Calculated properties

* pseudomorphic Al0.25Ga0.75N on GaN(0001), N atom (bonded to 3 Ga at 1.87 to 1.98 Å and 1 Al at 1.94 Å; 3.3 Å from the defect's centre; 4.2 Å into the Al0.25Ga0.75N from the interface at the N face (000-1) of GaN) at an N vacancy (charge +3; 4.1 Å into the Al0.25Ga0.75N from the interface at the N face (000-1) of GaN) in a stack: HSE06 (remark: one small model of the interface; the alloy is an ordered stand-in) intrinsic-atomic-orbital (IAO) charge of N (ground state) -0.89 e
* α-Al2O3, Bi on Al's site, charge +1, spin 1/2, about C3 symmetry, nucleus: Bi with 6 O at 2.08 to 2.22 Å, part of the defect and with the most spin: HSE06 net spin on the atom (in its Voronoi cell) 0.247 electrons, net s spin on the atom (in its PAW sphere) 0.262 electrons, net p spin on the atom (in its PAW sphere) -0.033 electrons